r2SCAN gives V segregated at the Σ5 (310)[001] symmetric tilt grain boundary in fcc Cu (Cu substitutional site, 2.7 Å off the boundary plane, 1 solute/0.81 nm²) (remark: this method missed its lab check) an E_seg relative to a substitutional site in bulk Cu (negative if bound) of -0.05 eV.
RPBE gives V impurity at the coincidence interface of (111)-oriented Cu and (0001)-oriented Ru (one solute per 0.72 nm² of interface, lattice-matched at 13:12 surface cells with a 16.1° twist, mismatch strain of -2.7% and -2.7% taken up by Ru) (remark: not checked against measurements; an idealized interface, with no sites tried inside the Ru) an E_seg,min (from a bulk Cu substitutional site, negative if bound) of -1.03 eV.
PBEsol gives V at the coincidence interface of Cu(111) with bcc Ta(110) (one solute per 0.78 nm² of interface, lattice-matched at 14:10 surface cells with a 10.2° twist, mismatch strain of 3.1% and -2.7% taken up by Ta) (remark: not checked against measurements; an idealized interface, with no sites tried inside the Ta) an E_seg,min (from a bulk Cu substitutional site, negative if bound) of -0.55 eV.